Within DFT-r2SCAN, Ni12AlO26 [R-3] is found to have an E_form of -1.0 eV/atom.
Within r2SCAN+rVV10, MgGaAlSnAs4 [I-4] is found to have a shear modulus G of 34 GPa and a Young's modulus of 86 GPa.
Cr3Co2SiC [Fd-3m] was studied in DFT-r2SCAN, where its ρ equals 7.17 g/cm^3, its energy above the convex hull of competing phases equals 48 meV per atom, its cohesive energy equals 4.73 eV/atom and its DOS at E_F equals 0.46 per eV per atom.
Within r2SCAN+U, HfV4O6 [Pnma] is found to have a calculated bandgap of 2.5 eV.